Simulation summary

At the hybrid DFT (HSE06) level, CuSScSrTe₂ (Cmcm) shows a calculated least direct gap of 1.51 eV, a calculated band gap with spin-orbit coupling of 0.91 eV and a calculated least direct gap with spin-orbit coupling of 1.36 eV.

According to DFT (r2SCAN), strontium copper selenide (SrCu₂Se₂) (P-3m1) (remark: elastically unstable) has a density of 5.88 g/cm³.

According to r2SCAN+rVV10 shifted to the HSE06 gap, thallium tantalum sulfide (Tl₄Ta₂S₁₁) (P-1) has a refractive index at long wavelengths of 2.69, an electronic permittivity of 7.24, a refractive index at 589 nm of 3.06, a birefringence at long wavelengths of 0.044, a birefringence at 589 nm of 0.093 and an onset of direct absorption at 1 per μm of 2.21 eV.

According to DFT (r2SCAN), Ta₆V₇ intermetallic (R-3m) has a nearest neighbours (V–V) of 2.49 Å and a nearest neighbours (Ta–Ta) of 2.55 Å.

At the r2SCAN + SOC level, 1T-germanium diiodide shows a valence spin splitting of 0.00 meV, a valence spin splitting coefficient α of 0.00 eV Å, a conduction spin splitting of 0.00 meV and a conduction spin splitting coefficient α of 0.00 eV Å.

At the r2SCAN+rVV10 level, BaBi2Sb (P4/mmm) shows an electrons per atom (filled shells, Ba 5p) of 6.0, a band centre from the Fermi level (filled shells, Ba 5p) of -13.54 eV, an electrons per atom (filled shells, Bi 6s) of 1.9, a band centre from the Fermi level (filled shells, Bi 6s) of -10.67 eV, an electrons per atom (filled shells, Bi 6p) of 3.4 and a band centre from the Fermi level (filled shells, Bi 6p) of -2.30 eV.

At the DFT (r2SCAN) level, LaAu₅In intermetallic (P4/nmm) shows a volume of 20.6 Å³ per atom.

According to r2SCAN+rVV10, C₁₄H₂₀N₂O (P-1) has an elastic constant (C44) of 7.2 GPa, an elastic constant (C55) of 7.7 GPa, an elastic constant (C66) of 7.5 GPa, an elastic constant (C14) of 0.3 GPa, an elastic constant (C15) of 1.2 GPa and an elastic constant (C16) of -4.4 GPa.

At the DFT (r2SCAN) level, WRh₆Pt₂ intermetallic (C2/m) shows a states at the Fermi level of 0.97 per eV per atom.

According to DFT (r2SCAN), ScIrPdAl (F-43m) has a states at the Fermi level per eV per atom of its element (Sc 3d) of 0.44, a states at the Fermi level per eV per atom of its element (Ir 5d) of 0.45, a states at the Fermi level per eV per atom of its element (Pd 4d) of 0.32 and a states at the Fermi level per eV per atom of its element (Al 3p) of 0.35.

According to r2SCAN+rVV10, AtFRb (I4/mmm) has a nearest neighbours (At–F) of 2.65 Å and a nearest neighbours (Rb–F) of 2.70 Å.

At the DFT (r2SCAN) level, strontium chromium nitride (SrCrN₂) (Cmce) shows a quadrupole coupling size (Cr) of 11.7 MHz and a highest NQR line (Cr) of 6.06 MHz.

At the DFT (r2SCAN) level, magnesium iron germanide (Mg₂Fe₃Ge₄) (Fmmm) shows a plasma frequency of 2.42 eV, a rms Fermi velocity of 2.69 ×10⁵ m/s, a resistivity times mean free path of 26.4 ×10⁻¹⁶ Ω m², a lowest plasma frequency of 1.47 eV, a highest plasma frequency of 3.01 eV and a resistivity times mean free path along best axis of 18.9 ×10⁻¹⁶ Ω m².

According to DFT (r2SCAN), calcium iridium gallium phosphide (CaIr₂GaP) (P4/nmm) has an interband ε2 (3 eV) of 12 and an interband ε2 (5 eV) of 6.8.

At the DFT (r2SCAN) level, Y₂Ni₃Ga intermetallic (P6₃/mmc) shows a formation energy of -0.48 eV per atom.

According to DFT (r2SCAN), Al₄Na₂O₁₆Si₄Sr (Iba2) has an electron density of states mass of 0.48 m_e, an effective density of conduction states at 300 K of 8.4e+18 per cm³, a distance to the next conduction band of 1.91 eV, a hole mass of 9.2 m_e, a hole density of states mass of 7.2 m_e and an effective density of valence states at 300 K of 4.8e+20 per cm³.